Calculated properties

Crystal, Symmetry, System, Functional, Result
Mg₂Pt₉Ru, No. 123, "neutral vacant magnesium site, 24-atom simulation cell", OFR2, density of states within about 0.4 eV of the Fermi energy 1.027 states/eV per atom
Al₅Cu₇Zr, No. 8, "neutral vacant aluminum site (next to 4 Al, 6 Cu and 2 Zr), 26-atom simulation cell", PBEsol, density of states within about 0.4 eV of the Fermi energy 0.409 states/eV per atom
Ge₃HfSiW, No. 5, -, LDA (VWN), density of states within about 0.4 eV of the Fermi energy 0.304 states/eV per atom
Hf₂InN₅Sc₂, No. 12, -, HSE06, density of states within about 0.4 eV of the Fermi energy 0.189 states/eV per atom
LaZnAl, P4/nmm, "Ga substituting for Al, 1 in 8", r²SCAN, density of states within about 0.4 eV of the Fermi energy 0.688 states/eV per atom
MoN, No. 194, -, r²SCAN, density of states within about 0.4 eV of the Fermi energy 0.413 states/eV per atom
Pd₅Pt₃W, No. 44, -, PBEsol, density of states within about 0.4 eV of the Fermi energy 0.827 states/eV per atom; ΔE_mix vs. I4/mmm WPt₈ and I4/mmm WPd₈ -25.81 meV per atom
Ge₄Ta₃Ti₃, No. 5, -, HSE06, density of states within about 0.4 eV of the Fermi energy 0.277 states/eV per atom
AsLa₂Te, No. 166, -, optB86b-vdW, density of states within about 0.4 eV of the Fermi energy 0.446 states/eV per atom
AgC₃Ti₄, No. 194, "copper dopant on a silver site, x_Cu = 16.7%", PBEsol, density of states within about 0.4 eV of the Fermi energy 0.466 states/eV per atom
AlFe₂Ga, No. 221, -, r²SCAN, density of states within about 0.4 eV of the Fermi energy 1.030 states/eV per atom; spin polarization ratio near the Fermi energy -71.50 %; maximum local spin moment 2.362 μ_B
PdRh₄Ti₅, No. 123, "magnesium dopant on a titanium site (site 1 of 3), 1/20 substitution", PBEsol, density of states within about 0.4 eV of the Fermi energy 1.111 states/eV per atom
Hf₂MoNb₂Ta, No. 74, -, TM, density of states within about 0.4 eV of the Fermi energy 1.300 states/eV per atom
YRh2Sn, P63/mmc, "neutral Y vacancy, 32-atom cell", HISS, density of states within about 0.4 eV of the Fermi energy 0.463 states/eV per atom
Mn5Si3-type Si₃Zr₅, No. 193, -, optB88-vdW, density of states within about 0.4 eV of the Fermi energy 0.531 states/eV per atom
Nb2Mo2S7Se, Pm, "N substituting for S (site 2 of 7), 1 in 14", r2SCAN+rVV10+SOC, density of states within about 0.4 eV of the Fermi energy 0.490 states/eV per atom